r2SCAN gives a (10-11)-oriented CaZn2Bi2 surface (P-3m1) (thickness t = 10.4 Å) an electron affinity of 3.5 eV.

r2SCAN predicts that carbon on the nitrogen site (CN) (site 1 of 4) in ScIn3Al4N8 (C2) (1 out of 16) has a lattice constant a of 6.654 Å, a lattice constant b of 9.191 Å, a lattice constant c of 6.658 Å, a mean distance from the doped site to its 2 nearest neighbours of 1.968 Å and a change in volume per atom of 0.944 %.